Computed values

Formula  Case  Method  Remark  Result
gaseous GeH2Ph  name: dihydrido(phenyl)germanium  CCSD(T)//ωB97X-D3(BJ)  not checked against measurements  VIE 7.55 eV; adiabatic ionisation energy 6.83 eV; VEA 1.18 eV; EA (adiabatic) 1.76 eV; anion VDE 2.27 eV
gaseous CF3CH=CHCF3  name: (E)-1,1,1,4,4,4-hexafluoro-2-butene  ωB97M-V//ωB97X-D3(BJ)  -  VIE 11.90 eV; adiabatic ionisation energy 11.42 eV; EA (adiabatic) 0.51 eV
gaseous Sb(vinyl)3  name: trivinylantimony  ωB97M-V//ωB97X-D3(BJ)  not checked against measurements  VIE 8.46 eV; adiabatic ionisation energy to the rearranged cation 6.65 eV
gaseous WMe6  name: hexamethyltungsten  PBE0-D3(BJ)//ωB97X-D3(BJ)  not checked against measurements  VIE 8.45 eV; adiabatic ionisation energy to the rearranged cation 5.77 eV; VEA 0.99 eV; EA (adiabatic) 1.48 eV; anion VDE 1.62 eV
gaseous HfCl2(OMe)  name: dichloro(methoxo)hafnium  ωB97M-V//ωB97X-D3(BJ)  not checked against measurements  VIE 7.38 eV; adiabatic ionisation energy 7.12 eV; VEA 0.90 eV; EA (adiabatic) 0.95 eV; anion VDE 1.03 eV
gaseous MoCp2(OH)  name: bis(cyclopentadienyl)(hydroxo)molybdenum  r²SCAN-D4//ωB97X-D3(BJ)  not checked against measurements  VIE 5.71 eV; adiabatic ionisation energy 5.61 eV; EA (adiabatic) 0.70 eV; anion VDE 0.95 eV
gaseous CHBrI  name: bromoiodomethyl radical  CCSD(T)//ωB97X-D3(BJ)  not checked against measurements  VIE 7.97 eV; VEA 0.80 eV; EA (adiabatic) 1.84 eV; anion VDE 2.71 eV
gaseous ZnHEt  name: ethylhydridozinc  B2GP-PLYP-D3(BJ)//ωB97X-D3(BJ)  not checked against measurements  VIE 9.38 eV; adiabatic ionisation energy 8.77 eV